DFT results

Within DFT-r2SCAN, a (111)-oriented surface of Ca$_{4}$Ni$_{2}$RuC$_{5}$ (#5) (ISPIN = 1) is found to have a surface energy per unit area of 1.02 J m⁻².
A (0001)-oriented surface of HfNbInC (#187) was studied in DFT-r2SCAN, where its surface energy per unit area equals 1.80 J m⁻².
Within DFT-r2SCAN, a (001)-oriented surface of Y$_{3}$As$_{2}$Te (#139) is found to have a surface energy per unit area of 0.53 J m⁻².
Within DFT-r2SCAN, a (01$\bar{1}$2)-oriented surface of MnCoGa (#164) is found to have a surface energy per unit area of 1.59 J m⁻².
Within r2SCAN+rVV10, a (001)-oriented surface of DySF (#129) is found to have a surface energy per unit area of 0.72 J m⁻².
A (3$\bar{1}$$\bar{2}$1)-oriented surface of LiPd$_{6}$In$_{8}$ (#148) was studied in DFT-r2SCAN, where its surface energy per unit area equals 1.01 J m⁻².
Within r2SCAN+rVV10, the (13-3) surface of GaAl2P3 (Cc) is found to have a surface energy per unit area of 1.14 J m⁻².
Within r2SCAN+rVV10, a (102)-oriented surface of HfCu (#129) is found to have a surface energy per unit area of 2.22 J m⁻².
A (30$\bar{3}$1)-oriented surface of Sc$_{7}$P$_{3}$ (#186) was studied in r2SCAN+rVV10, where its surface energy per unit area equals 1.55 J m⁻².
A (150)-oriented surface of HfTiZnN (#63) was studied in DFT-r2SCAN, where its surface energy per unit area equals 1.80 J m⁻².
A (103)-oriented surface of PrMn$_{2}$Si$_{2}$ (#139) was studied in DFT-r2SCAN, where its surface energy per unit area equals 1.22 J m⁻².
Within r2SCAN+rVV10, a (0001)-oriented surface of Nb$_{4}$H$_{3}$Se$_{2}$S$_{6}$ (#194) is found to have a surface energy per unit area of 0.18 J m⁻².
A (110)-oriented surface of Cu$_{2}$BeGeTe$_{4}$ (#82) was studied in DFT-r2SCAN, where its surface energy per unit area equals 0.44 J m⁻².
Within DFT-r2SCAN, a (012)-oriented surface of CaMo$_{5}$O$_{8}$ (#14) is found to have a surface energy per unit area of 2.08 J m⁻².
A (110)-oriented surface of Sc$_{3}$HfO$_{4}$ (#65) was studied in DFT-r2SCAN, where its surface energy per unit area equals 0.72 J m⁻².
A (012)-oriented surface of MnMoN$_{2}$ (#57) was studied in DFT-r2SCAN, where its surface energy per unit area equals 2.24 J m⁻².
A (102)-oriented surface of BaAgO$_{2}$ (#123) was studied in DFT-r2SCAN, where its surface energy per unit area equals 0.83 J m⁻².
Within DFT-r2SCAN, the (0001) surface of LaLiSe2 (No. 166) is found to have a surface energy per unit area of 0.27 J m⁻².
Within DFT-r2SCAN, a (332)-oriented surface of Mg$_{2}$Au (#140) is found to have a surface energy per unit area of 0.92 J m⁻².
A (001)-oriented surface of La$_{2}$MnO$_{2}$Se$_{2}$ (#36) was studied in DFT-r2SCAN, where its surface energy per unit area equals 0.60 J m⁻².
Within DFT-r2SCAN, a (10$\bar{1}$)-oriented surface of ordered Ta$_{0.5}$Nb$_{0.5}$O$_{2}$ (#4) (remark: may be polar) is found to have a surface energy per unit area of 1.45 J m⁻².
The (10-11) surface of LaAl2Si2 (P-3m1) was studied in DFT-r2SCAN, where its surface energy per unit area equals 0.79 J m⁻².
The (111) surface of Lu2Sn2O7 (Fd-3m) was studied in DFT-r2SCAN (remark: may be polar), where its surface energy per unit area equals 1.56 J m⁻².
A (221)-oriented surface of Ca$_{3}$Sn$_{5}$ (#63) was studied in DFT-r2SCAN, where its surface energy per unit area equals 0.54 J m⁻².